| Formula | Space group | Case | Method | Remark | Result |
|---|---|---|---|---|---|
| NbMo3Se4Te4 | #156 | - | r2SCAN+rVV10 | - | lattice parameter along the a axis 3.459 Å; c 27.14 Å |
| Li8ZnCdN4 | #10 | - | PET-OMat-S (machine-learned potential) | - | Debye temperature (elastic) 549.7 K |
| MgPb3S2Se2 | #160 | (11-20) surface, 10.3 Å thick film | HSE06 | - | VBM depth below vacuum 4.88 eV |
| In2Ga4P3As3 | P1 | - | PBEsol | - | cell volume per atom 23.1 Å³ per atom |
| Ti2MoAl3 | #65 | - | EAM (force field) | - | cell volume per atom 17.5 Å³ per atom |
| MgZrPdZn | #216 | neutral zirconium-on-magnesium antisite, 32-atom simulation cell | OFR2 | doubtful: the average over energy may be far from the value at the Fermi level itself, and can even change the other way | density of electronic states g(E) within roughly 0.4 eV on either side of the Fermi level 0.493 states/eV per atom |
| TaNb5Ga2N2 | #38 | - | r2SCAN | - | calculated VBM–CBM gap 0.00 eV |
| Pd3In7 | Im-3m | Mg substituting for Pd, 1 in 12 | r2SCAN | - | ΔE_sub 1.67 eV |